Computed values

Task: estimate the ωB97X-D3(BJ) result for gaseous IrOCl3⁻ (doublet, anion of: trichlorooxoiridium) (remark: a ground state's spin is unsure).
Answer: interatomic distance d(Ir-O) 1.694 Å, shortest distance from the central iridium atom to a ligand chlorine atom 2.269 Å, longest Ir–Cl distance from the central atom to a ligand 2.331 Å, minimum bond angle θ(Cl–Ir–Cl) 89 degrees, widest Cl–Ir–Cl angle 165 degrees and Cl-Ir-O bond angle (min.) 95 degrees

Q: What does HSE06 on r2SCAN+rVV10 geometries give for polar o-ZrO2 co-doped with cation-site Y (6.25%) and anion-site F (3.12%) (0 GPa, one Zr30Y2O62F2 quasirandom supercell, lowest of the unconstrained ferroelectric switching paths found, 32 formula units) (remark: not checked against measurements; its saddle is one of uniform reversal)?
A: The polarization switching barrier is 39.9 meV per formula unit.

Q: What does ωB97M-V//ωB97X-D3(BJ) give for the gas-phase dissociation AlCl2(dmp)⁻ → AlCl2⁻ + dmp (dmp: 3-dimethylaminopropyl) (remark: not checked against measurements; the ion is at best metastable; a dipole-bound anion wouldn't show in this basis)?
A: The energy of dissociation at 0 K is 1.76 eV.

Q: What does harmonic transition-state theory on RPBE//rev-vdW-DF2 give for the splitting of surface-bound Mo(N(CH3)2)4 into the adsorbates Mo(CH3NCH2)(N(CH3)2)3 and H on the (110) face of molybdenum carrying 11.4 preadsorbed oxygen atoms per nm² (periodic surface cell of 1.75 square nanometres) (remark: the layer has a lower arrangement that the search missed; any barrier to entering the layer is left out; may be too fast, as any rise to the separated fragments isn't counted)?
A: The common logarithm of the reaction probability per surface collision from the gas phase at 300 °C, layer blocking not included is -17.9.

Q: What does harmonic transition-state theory on RPBE//rev-vdW-DF2 give for the surface step NH3* + Cl* ⟶ NH2* + HCl* on RuSi(110) with the CsCl structure and mixed Ru/Si termination?
A: The common logarithm of the rate constant of the forward reaction in s⁻¹ per site, at 200 °C and unit coverages is -1.4, the common logarithm of the rate constant of the forward reaction in s⁻¹ per site, at 300 °C and unit coverages is 0.9, the common logarithm of the rate constant of the forward reaction in s⁻¹ per site, at 400 °C and unit coverages is 2.5 and the log10 kb (s⁻¹ per site, unit coverages) at 300 °C is 10.6.

Q: What does HSE06 give for a P substitutional on Si next to a C substitutional on Si in beta-silicon nitride (No. 176) (charge 0, spin 1/2, about C1 symmetry, nucleus: Si with 4 N at 1.72 to 1.74 Å, 2.52 Å from the atom with the most spin) (remark: the isotropic part lacks core polarization)?
A: The isotropic ²⁹Si hyperfine parameter A_iso is -70.9 MHz and the axial spin-dipolar term b of the ²⁹Si A-tensor (A∥ = a_iso + 2b) is -3.84 MHz.

Task: estimate the LC-ωPBE-D3(BJ)/SMD//B3LYP-D4 with no outer waters result for the aqueous conversion of [TiO(HPO4)(H2O)4] (distorted octahedral, singlet, ligand bound by 1 phosphoryl O, protonated at phosphoryl O) to [Ti(H2PO4)(OH)3(H2O)2] (octahedral, singlet, ligand bound by 1 phosphoryl O, protonated at phosphoryl O ×2) (balanced by liquid water; ligand, in any protonation state: phosphate) (remark: not checked against measurements).
Answer: ΔG°(25 °C) 3.4 kJ mol⁻¹

Task: estimate the r2SCAN on r2SCAN+rVV10 geometries result for reacted Hf(NEtMe)4 (turned into C12H33HfN4 (with H from the slab, on O)) on am-SiO2 with a surface OH concentration of 4.1 per nm² (adsorbed at a surface density of 0.69 × 10¹⁴ per cm²) (remark: one small patch, and a learned potential made the glass; the surface is metastable, as it has a lower form; other products may be lower).
Answer: ΔVL on adsorption with respect to the adsorbate-free substrate -0.01 eV